Computed values

BiAlAu<sub>2</sub> (#166) was studied in DFT (r2SCAN), where its number of electrons in occupied 5d states per Au atom equals 9.6, its E<sub>F</sub>-referenced center of mass of the occupied Au 5d partial DOS equals -5.20 eV, its number of electrons in occupied 3p states per Al atom equals 2.2, its E<sub>F</sub>-referenced center of mass of the occupied Al 3p partial DOS equals -4.23 eV, its number of electrons in occupied 6s states per Bi atom equals 1.9 and its E<sub>F</sub>-referenced center of mass of the occupied Bi 6s partial DOS equals -10.85 eV.